[r²SCAN] Sc3Cu8 (C2/m, monoclinic): spectral extent of optical hyperbolicity = 0.00 eV, mean imaginary part of the interband dielectric function from 800 to 2500 nm = 35
[r²SCAN] Ba5IrIn (C2/c): E_f = -0.27 eV per atom
[r2SCAN+rVV10] RbTlCeCl6 (P-31c, trigonal): distance to the convex hull = 57 meV per atom, E_coh = 3.77 eV per atom, calculated density = 3.50 g/cc, heat of formation with spin-orbit effects included = -2.044 eV per atom
[r²SCAN] Sc6As3P2Te (C2/m, monoclinic): volume-normalised absorption cross-section of a small spherical particle in water over 400–700 nm = 11 μm²/μm³, volume-normalised absorption cross-section of a small spherical particle in water over 700–1350 nm = 4.6 μm²/μm³
[r²SCAN] LaRuIn4 (Cmcm, orthorhombic): E_f = -0.42 eV per atom
[r2SCAN+rVV10] BaSrSn2Sb (Imm2, orthorhombic), recoil-free γ-ray resonance absorption by antimony-121: Sb Mössbauer isomer shift with respect to InSb = 0.10 mm/s, signed quadrupole coupling constant (QCC) of Sb = -14.93 mm/s, electric field gradient (EFG) V_zz at antimony nuclei = 34.0 ×10²¹ V/m², EFG asymmetry parameter η at the Sb site = 0.44
[r2SCAN+rVV10 shifted to the HSE06 gap] C8H16N4O2 (P21/c): photon energy hν at the 1 per micron onset of direct absorption = 6.50 eV, calculated offset of the absorption onset above the band gap = 0.36 eV, photon energy hν at the 10 per micron onset of direct absorption = 7.00 eV, α at 589 nm (direct transitions only) = 0.00 per μm, ideal solar cell efficiency for a 0.5 μm thick absorber with direct absorption only = 0.0 %
[r²SCAN] Mn4Co7As6 (Im-3m, cubic): saturation magnetization = 1.27 T, degree of spin polarisation at the Fermi energy = 80 %
[r²SCAN] BaIrAl2 (R-3m, rhombohedral): N(E_F) = 0.64 per eV per atom
[r2SCAN+rVV10] Rb2NiTiS4 (P-1): cell volume per atom = 27.2 A^3/atom
[r²SCAN] Pt6Zn5Ga (Immm): volume-normalised absorption cross-section of a small spherical particle in water over 400–700 nm = 20 μm²/μm³, volume-normalised absorption cross-section of a small spherical particle in water over 700–1350 nm = 5.9 μm²/μm³
[HSE06] CsGdAuTe3 (Cmcm, orthorhombic): calculated VBM–CBM gap = 0.00 eV
[r2SCAN+U] Sr3Cr2O8 (P1, triclinic): mean atoms-in-molecules (AIM) basin volume for Sr = 16.4 Å³, mean atoms-in-molecules (AIM) basin volume for Cr = 7.4 Å³, mean atoms-in-molecules (AIM) basin volume for O = 14.5 Å³
[r2SCAN + spin-orbit coupling] BaBeSiO4 (Cm, monoclinic): r2SCAN band gap with spin-orbit coupling = 5.22 eV
[r²SCAN] Zn2P2S7 (C2, monoclinic): elastic constant C11 = 65.2 GPa, elastic constant C12 = 23.0 GPa, elastic constant C13 = 9.6 GPa, elastic constant C22 = 48.0 GPa, elastic constant C23 = 11.0 GPa, elastic constant C33 = 95.1 GPa
[r²SCAN] TiMnCo2Rh2Al2 (P-4m2, tetragonal): absolute value of the nuclear quadrupole coupling constant of manganese = 2.94 MHz, highest pure quadrupole resonance frequency of manganese = 0.881 MHz, electric field gradient (EFG) V_zz at cobalt nuclei = -1.76 ×10²¹ V/m², EFG asymmetry parameter η at the Co site = 0.33, absolute value of the nuclear quadrupole coupling constant of cobalt = 17.8 MHz, highest pure quadrupole resonance frequency of cobalt = 3.78 MHz
[r2SCAN+rVV10 shifted to the HSE06 gap] C14H20N2O2S (P2_1, monoclinic): long-wavelength index of refraction = 1.71, electronic dielectric constant = 2.92, index of refraction at 589 nm = 1.74, long-wavelength birefringence = 0.157, birefringence at a wavelength of 589 nm = 0.180, Abbe number (ν_d) = 36
[r2SCAN+U shifted to the HSE06 gap] MnVAsO6 (P-31c, trigonal): index of refraction at 589 nm for light polarized perpendicular to the c-axis = 3.10, index of refraction along c at a wavelength of 589 nm = 3.07
[r²SCAN] Sr4La2MgRu2O12 (P4/nmm): mean atoms-in-molecules (AIM) basin volume for Sr = 16.2 Å³, mean atoms-in-molecules (AIM) basin volume for La = 18.4 Å³, mean atoms-in-molecules (AIM) basin volume for Mg = 4.1 Å³, mean atoms-in-molecules (AIM) basin volume for Ru = 10.2 Å³, mean atoms-in-molecules (AIM) basin volume for O = 13.4 Å³
[r2SCAN+rVV10] CaLa3Y3Se8 (R-3m, rhombohedral) (remark: metallic, and in good metals electrons carry most of the heat): bulk/shear modulus ratio = 1.80, longitudinal acoustic velocity = 4.67 km/s, shear wave velocity = 2.64 km/s, average speed of sound = 2.93 km/s, Debye temperature θ_D = 290 K, glass limit of κ_lat = 0.61 W/(m K)
[r2SCAN+U] Na3Cr(AsO4)(CO3) (P2_1/m, monoclinic): largest local spin moment inside an integration sphere = 3.13 μB
[r2SCAN+rVV10] AuZrTe2 (Amm2, orthorhombic): absorptive part of the interband relative permittivity at 0.5 eV = 13, absorptive part of the interband relative permittivity at 0.75 eV = 12, absorptive part of the interband relative permittivity at 1 eV = 14, absorptive part of the interband relative permittivity at 1.25 eV = 13, absorptive part of the interband relative permittivity at 1.5 eV = 17, absorptive part of the interband relative permittivity at 2 eV = 12
[r²SCAN] Ti5In (P-62m, hexagonal): logarithmic volume derivative of the magnetic moment = 7.96, incompressibility K = 109 GPa
[r²SCAN] Sc8CO4N3 (R-3m, rhombohedral): volume-normalised absorption cross-section of a small spherical particle in water over 400–700 nm = 22 μm²/μm³, volume-normalised absorption cross-section of a small spherical particle in water over 700–1350 nm = 27 μm²/μm³